First-principles data

crystal, space group, system, method, remark, result
palladium silicide (Pd₂Si), "P-62m, hexagonal", V_{Si} center, DFT-r2SCAN, "not checked against measurements; a lower path may exist; the crystal distorts easily, so it may depend on the cell", ΔV_m for basal-plane hops 2.9 Å³; modulus of the saddle-point imaginary phonon frequency for migration perpendicular to the c axis 2.9 THz
gas-phase negative-ion formation process FeH + e⁻ → H⁻ + Fe, -, -, B2GP-PLYP-D3(BJ)//ωB97X-D3(BJ), not checked against measurements; spin-contaminated, thermochemical threshold at 0 K 1.01 eV
Pca2_1 Hf₀.₅Zr₀.₅O₂ (011) slab in vacuum (6 cation layers), -, "c-axis polarization, plane-by-plane Hf/Zr alternation, 1 extra F⁻ on the + surface and as many F in place of O on the − surface per 37 Å² cell", HSE06 on r2SCAN+rVV10 geometries, this method missed its lab check; the k-mesh can miss a band edge, ionization energy from the bulk VBM at the positive polar surface 9.37 eV; bulk-based ionization potential (IP) of the negative polar face 7.34 eV
gaseous Ge(SiCl3)Cl3, -, name: trichloro(trichlorosilyl)germane, ωB97M-V//ωB97X-D3(BJ), -, "E(cation, optimized) − E(cation, neutral geometry) -0.73 eV; ΔE for anion relaxation from the neutral equilibrium structure -1.48 eV"
product complex of the gas-phase protolysis Ir(MeCp)(chd) + CH3OH → Ir(CH3O)(chd) + MeCpH, -, "singlet; MeCpH: 1-methylcyclopentadiene, chd: 1,3-cyclohexadiene", ωB97X-D3(BJ), -, S − S(separated reactants) at 298 K and 1 bar -164.8 J/(mol K); sum of Hirshfeld charges on the atoms of the first reactant 0.19 e
Ga-on-Hf substitutional defect near the amorphous HfO₂/amorphous InGaZn₄O₇ heterointerface, -, "distance to interface 1 = 3.8 Å, in a-HfO₂, O coordination number 7", DFT-HSE06, one site in one model; a metastable level; includes a wider rearrangement of the stack; not converged with the cell's size; its depth differs with its charge; this method missed its lab check, "Fermi level above the amorphous InGaZn₄O₇ VBM at which charge states +1 and 0 have equal formation energy 2.05 eV; E_C − E_t (+1/0, a-InGaZn₄O₇) 0.43 eV; Fermi level above the amorphous HfO₂ VBM at which charge states +1 and 0 have equal formation energy 1.86 eV; E_C − E_t (+1/0, a-HfO₂) 3.69 eV; Fermi level above the amorphous InGaZn₄O₇ VBM at which charge states 0 and -1 have equal formation energy 1.19 eV; E_C − E_t (0/-1, a-InGaZn₄O₇) 1.28 eV"
amorphous In-Ga-Zn oxide (In:Ga:Zn = 1:1:2), -, "O atom (bonded to 2 In, 1 Ga and 1 Zn; 3.69 Å from the defect) at an O vacancy holding two H (charge 0; as two H on metals; the missing O was bonded to 3 In and 1 Zn; nearest metals In at 2.1 Å, Zn at 2.3 Å, In at 2.5 Å, In at 2.6 Å and Zn at 3.4 Å)", DFT-r2SCAN, not checked against measurements; a learned potential made the glass; includes a lasting rearrangement of the glass; with the core hole its sign may differ, "initial-state chemical shift of the O 1s binding energy from its mean in the defect-free film 0.20 eV; O 1s binding energy shift without final-state effects, relative to the same atom in the absence of the defect 0.00 eV"
wurtzite-structure GaN containing 16.7 at.% beryllium and 16.7 at.% tin relative to total cations, -, "unstressed, one Ga₃₂Be₈Sn₈N₄₈ SQS, +P to −P along the lowest unconstrained path located, 48 f.u. switched", HSE06 on r2SCAN+rVV10 geometries, -, calculated bandgap energy (at the transition state) 2.18 eV
Ru, P63/mmc, "under a constant hydrostatic pressure of 4 GPa, in shear on (0001) along [1-100], other stresses relaxed, stress and strain counted from the hydrostatic state", DFT-r2SCAN, -, enthalpy per atom relative to the unsheared state at a shear strain of 17.5% 183.2 meV per atom
β-silicon nitride, -, "V_{N}-P_{Si} pair, q = -3, S = 1/2, 3-fold coordinated N site with a mean Si–N distance of 1.74 Å, approximate Cs symmetry", PBEsol on HSE06 geometries, its atoms moved far from the named sites, net spin magnetization summed over all N sites 0.36 electrons; net spin magnetization summed over all P sites 0.49 electrons; net spin magnetization summed over all Si sites 0.15 electrons
gas-phase abstraction Ru(C2H5)Cp(CO)2 + OH → Ru(C2H4)Cp(CO)2 + H2O, -, -, ωB97M-V//ωB97X-D3(BJ), this method missed its lab check on activation energies, enthalpic barrier at 298 K from infinitely separated reactants along the doublet reaction path -6.3 kJ/mol
amorphous HfO₂ with 6.7×10¹⁴ OH/cm², -, "ethanol adsorbed, 1.19 nm² surface unit cell", optB88-vdW//r2SCAN+rVV10, not checked against measurements; one patch of a glass that a learned potential made, molecular adsorption energy (negative if bound) -1.20 eV